HSE06+rVV10 on r2SCAN+rVV10 geometries predicts that single Nb atom on free-standing monolayer 1H-MoTe2 with one Te of the top layer substituted by O (remark: not checked against measurements; the top is a crossing of two electronic states; assumes that the spin changes freely) has a through-sheet diffusion barrier from the deepest site of 4.41 eV.